First-principles data

Within PBE, orthorhombic Ag$_2$SO$_4$ (001) (slab thickness = 9.2 Å) is found to have a surface energy of 0.30 J/m².
Within PBEsol+D3, ilmenite KSbO$_3$ (10$\bar{1}$1) (slab thickness = 9.1 Å) (remark: doubtful: it includes the strain energy of another functional's geometry) is found to have a surface energy of 0.98 J/m².
orthorhombic WSiGe (010) (No. 59) (slab thickness = 4.0 Å) was studied in PET-OMat-S (machine-learned potential), where its surface energy equals 1.73 J/m².
The (10-10) surface of Mo3InSe3 (P63/m) (15.2 Å film) was studied in TPSS (remark: doubtful: it includes the strain energy of another functional's geometry), where its surface energy equals 0.01 J/m².
Experiment gives Ag (Fm-3m) a mean surface energy of 1.12 J/m² (polycrystal). The (001) surface of Ag (Fm-3m) (6.1 Å film) was studied in PBEsol, where its surface energy equals 1.11 J/m².
In the lab, Al2O3 (phase not stated) shows a mean surface energy of 0.905 J/m² (polycrystal). Within MACE-MPA-0 (machine-learned potential), rhombohedral aluminum oxide Al$_2$O$_3$ (11$\bar{2}$0) (No. 160) (slab thickness = 10.6 Å) is found to have a surface energy of 1.37 J/m².
The (11-20) surface of MgHgZnS3 (P3m1) (4.0 Å film) was studied in PBEsol, where its surface energy equals 0.29 J/m².
Within PET-OMAD-S (machine-learned potential), rhombohedral Cd$_5$STe$_4$ (11$\bar{2}$0) (No. 160) (slab thickness = 4.5 Å) is found to have a surface energy of 0.21 J/m².